DFT results

* Nb2CN(10-10) slab (R-3m, rhombohedral), slab thickness = 4.5 Å: DFT-PBEsol work function Φ 4.3 eV
* CuO, (101) film, about 8 Å thick, with Se for the outermost O: AM05 work function Φ 5.1 eV
* ordered PbS0.5Se0.5(11-20) slab (R-3m, rhombohedral), slab thickness = 6.5 Å: DFT-PBEsol work function Φ 4.4 eV
* Ni2B (I4/mcm), (101) surface, 8.0 Å film: vdW-DF-cx work function Φ 5.0 eV
* C40 TaSi2 (P6422), (0001) surface, 10.9 Å film: PW91 work function Φ 4.0 eV; vs expt.: TaSi2 (P6222): work function 4.71 eV (298 K)
* ZrCuSiAs(100) slab (P4/nmm, tetragonal), slab thickness = 7.3 Å: DFT-PBE work function Φ 4.5 eV
* HfSnS2Se2 (P2/m, monoclinic), sheet, 2 monolayers: PBE+D3(BJ) work function Φ 6.1 eV
* WMoC(11-20) slab (P3m1, trigonal), slab thickness = 4.6 Å: WC work function Φ 3.9 eV
* Sr2LaTaAs4 (C2/m), (100) surface, 21.4 Å film: revPBE work function Φ 1.6 eV
* Ca2AgSi(010) slab (Amm2, orthorhombic), slab thickness = 7.8 Å: DFT-PBE work function Φ 3.0 eV
* MoReS4 (Cm, monoclinic), sheet, 1L nanosheet: DFT (LDA) work function Φ 4.7 eV
* W2MoGe2Si4(100) slab (Fmm2, orthorhombic), slab thickness = 9.2 Å: DFT (r2SCAN) work function Φ 4.4 eV
* MgPt2Al(001) slab (P2_1, monoclinic), slab thickness = 5.0 Å: DFT-PBEsol work function Φ 4.1 eV
* NaYAgIn(110) slab (P4mm, tetragonal), slab thickness = 10.3 Å: DFT (LDA) work function Φ 2.9 eV
* TaMo3Se5S3, sheet: DFT-PBEsol (remark: doubtful) work function Φ 5.5 eV
* Sn, (110) film, about 10 Å thick, with In for the outermost Sn: DFT-PBEsol work function Φ 4.0 eV